Computed values

Crystal	Space group	Case	Functional	Frequency of the lowest Γ-point optical mode (negative values denote imaginary frequencies) [cm⁻¹]
hexagonal indium nitride	-	-1.5% uniaxial strain along [0001], other dimensions held	AM05	84.89
rhombohedral ZrRuN₂	R-3m, #166	-1.5% uniaxial strain along [11-20]	SevenNet-0+D3(BJ) (machine-learned potential)	-172.1